When a neutral Rh monovacancy in Ge2 La1 Rh1 (No. 63) (32 atoms/cell) is calculated with HISS, the density of electronic states g(E) within roughly 0.4 eV on either side of the Fermi level is 0.378 states/eV per atom. When a neutral Pt monovacancy in Pt1 S1 Te1 (No. 11) (24 atoms/cell) is calculated with DFT-HSE06, the density of electronic states g(E) within roughly 0.4 eV on either side of the Fermi level is 0.236 states/eV per atom. When a neutral Nb-on-Ga antisite defect in Ga1 Nb1 Zn2 (No. 123) (32 atoms/cell) is calculated with BEEF-vdW, the density of electronic states g(E) within roughly 0.4 eV on either side of the Fermi level is 0.313 states/eV per atom. We ran DFT-r2SCAN on a neutral native Ca interstitial in Ca1 Ga2 In2 (No. 139) (25 atoms/cell) and found that its density of electronic states g(E) within roughly 0.4 eV on either side of the Fermi level is 0.365 states/eV per atom.